r2SCAN meta-GGA gives Ba3Y(PO4)3 (No. 161) a mass density of 4.36 g/cm³, a decomposition energy (negative if stable) of 40 meV per atom and an energy of cohesion of 6.03 eV per atom.

r2SCAN meta-GGA gives half-Heusler TiIrAs (No. 216) a mass density of 10.18 g/cm³, a decomposition energy (negative if stable) of -85 meV per atom and an energy of cohesion of 5.86 eV per atom.

r2SCAN meta-GGA predicts that CaNiAs (P63/mmc) (remark: the magnetic order is undecided) has a maximum magnetic moment on an individual atom of 0.17 μ_B, a volume magnetization μ_0M of 0.04 T, an unsigned degree of spin polarisation at E_F of 31 % and a FM stabilisation energy against the most favourable competing order of 2 meV per magnetic atom.

r2SCAN+rVV10 predicts that Rb2(IO3)(NO3) (No. 8) has a volume of 17.0 A^3/atom.

r2SCAN meta-GGA predicts that BaCdSbH (No. 156) has a mass density of 5.93 g/cm³ and an energy of cohesion of 2.76 eV per atom.

r2SCAN meta-GGA gives cassiterite (tin dioxide) (temperature: 300) a κ_L along the highest-κ direction at room temperature (r2SCAN, BTE) of 59.90 W/(m·K), a κ_lat along the lowest-conductivity axis (T = 300 K, r²SCAN) of 39.26 W/(m·K), a lattice thermal conductivity anisotropy κ_max/κ_min at room temperature (r2SCAN) of 1.5, a r2SCAN-BTE orientationally averaged lattice thermal conductivity at room temperature in the isotopically pure limit of 48.76 W/(m·K), a mean phonon Γ/ω at room temperature (r2SCAN BTE) of 0.7 % and a phonon mean free path at 50% cumulative lattice thermal conductivity at room temperature (BTE, r2SCAN) of 80.3 nm.

PBEsol with the coupling to phonons predicts that B2 PdBe (No. 221) has a Sommerfeld constant γ of 4.14 mJ/(mol K²).

DFT (PBEsol) predicts that RhCuBe2 (No. 225) has a phonon-limited resistivity along the most conductive direction at room temperature of 7.25 μΩ-cm, a ratio of the resistivity along the least conductive direction to that along the most conductive of 1.00, a phonon-limited electrical resistivity at 77 K from the Ziman formula of 0.85 μΩ-cm, a relative temperature coefficient of the electron-phonon resistivity, d(ln ρ)/dT, at room temperature of 0.413 % per K, an electron mean free time in the Drude model at room temperature of 12.6 fs and a plasma frequency (PBEsol) of 7.31 eV.

r2SCAN meta-GGA predicts that HoCuS2 (No. 62) (remark: 4f levels left out) has a calculated direct gap E_g^dir of 1.96 eV.

r2SCAN meta-GGA predicts that trisodium phosphate (No. 62) has a volume of 12.6 A^3/atom.

r2SCAN meta-GGA gives Pd8Pt11Zn5 (No. 123) a mass density of 15.61 g/cm³, a decomposition energy (negative if stable) of 14 meV per atom, an energy of cohesion of 4.59 eV per atom and a DOS at the Fermi level of 0.80 per eV per atom.

r2SCAN+rVV10 predicts that KCaI2Br (No. 63) has a highest hole effective mass in any crystal direction of 2.90 m₀, a VB1–VB2 splitting at the VBM of 0.19 eV, a smallest splitting between the lowest and next conduction bands near the conduction band minimum of 0.16 eV, a smallest energy separation to the next band among states near the valence band maximum of 0.09 eV, an abs(E_c↑ − E_c↓) of 0.00 eV and a magnitude of the exchange splitting of the valence band edge of 0.00 eV.

r2SCAN+rVV10 predicts that Y6B7F6 (No. 12) has an E_form of -2.09 eV per atom.

r2SCAN meta-GGA predicts that MoRuGe (No. 62) has a volume of 14.8 A^3/atom.

r2SCAN+rVV10 gives Sr2BeN2 (No. 139) a calculated band-gap energy of 1.28 eV.

r2SCAN meta-GGA gives AgScS2 (Pnma) a calculated band-gap energy of 1.63 eV.